{"compound": "Pd5SnSb", "space_group": "P4/mmm", "method": "r2SCAN", "avg. Bader charge (Pd) [e]": -0.28, "avg. Bader charge (Sn) [e]": 0.82, "avg. Bader charge (Sb) [e]": 0.58}